First-principles data

Compound, Space group, System, Functional, Remark, Result
CdIn2SiO6, "R3, rhombohedral", -, PBEsol, -, V/N 11.4 A^3/atom
Ga4BAs5, "I-4m2, tetragonal", "ε_[100] = +1%, uniaxial", r2SCAN, without LO-TO splitting, top zone-centre optical mode 573 cm^-1
Na2Mg2SbAs, "P4/nmm, tetragonal", superlattice period 2 + 2, HSE06, -, K0 33 GPa
LaTi2PdIr, "I4mm, tetragonal", -, LDA, -, ΔEf -0.63 eV atom⁻¹